First-principles data

corundum (alumina), As_Al center, charge +1, spin 1/2, about C3 symmetry, nucleus: Al with 6 O at 1.83 to 2.02 Å, 2.73 Å from the atom with the most spin / PBEsol on HSE06 geometries (remark: this charge is never the stable one; the isotropic part lacks core polarization) / ²⁷Al Fermi contact coupling A_iso -3.08 MHz / ²⁷Al dipolar hyperfine coupling b (A_∥ = a_iso + 2b) 0.51 MHz
wurtzite aluminum nitride, C_Al center, charge +2, spin 1/2, about Cs symmetry, nucleus: Al with 4 N at 1.86 to 1.88 Å, 1.88 Å from the atom with the most spin, mean of 2 alike / PBEsol on HSE06 geometries (remark: the isotropic part lacks core polarization) / ²⁷Al Fermi contact coupling A_iso -25.2 MHz / ²⁷Al dipolar hyperfine coupling b (A_∥ = a_iso + 2b) 0.96 MHz